Task: estimate the DFT (PBEsol) result for hexagonal La2O2S (P = 16 GPa).
Answer: c13 133.3 GPa, c33 230.1 GPa, c44 91.06 GPa, polycrystalline Poisson's ratio ν (Hill average) 0.339, isotropic aggregate V_P 6.246 km/s and polycrystalline transverse sound velocity 3.084 km/s

Task: estimate the DFT (PBE) result for Ge3Si (space group P-4m2, tetragonal) (uniaxially strained by +1.5% along [001]).
Answer: elastic strain energy 1.593 meV atom⁻¹ and uniaxial stress (tension positive) 1.468 GPa

Measurements on unstrained GaAs (F-43m) find a hole mobility of 400 cm²/(V s) (low field). Measurements on unstrained GaAs (ZnS type, F-43m) find an electron mobility of 8500 cm²/(V s).
Task: estimate the PBEsol on HSE06 bands + spin-orbit coupling result for zinc blende GaAs (space group F-43m, cubic) (biaxially strained by +1.5% in the (001) plane).
Answer: spherically averaged electron mobility μ_n (300 K) 10050 cm² V⁻¹ s⁻¹, 300 K electron mobility averaged within the strain plane 9797 cm² V⁻¹ s⁻¹, 300 K electron mobility, perpendicular to the plane of strain 10550 cm² V⁻¹ s⁻¹, hole mobility μ_h at 300 K (averaged over directions) 797.5 cm² V⁻¹ s⁻¹, in-plane averaged hole mobility μ_h (strained plane, T = 300 K) 578.1 cm² V⁻¹ s⁻¹ and μ_h (300 K, perpendicular to the strained plane) 1236 cm² V⁻¹ s⁻¹

Experiment gives unstrained ZnO (zinc blende, F-43m) a band gap of 3.27 eV.
Task: estimate the GW (G0W0 from PBE) result for B3 ZnO (biaxially strained by +0.75% in the (001) plane).
Answer: theoretical lowest direct bandgap 1.771 eV